DFT results

| formula | system | method | remark | energy of the passivating reaction with atom exchange against N2 and O2 molecules (negative when exothermic), Fermi level mid-gap in amorphous InGaZnO4 [eV] |
|---|---|---|---|---|
| O vacancy with 2 neighboring O replaced by 2 N, near the a-SiO2/a-InGaZnO4 interface | depth in a-InGaZnO4 = 0.7 Å, relative to interface 2 | HISS | one site in one model; a lower structure may be missing; its depth differs with its charge; not checked against measurements | 9.91 |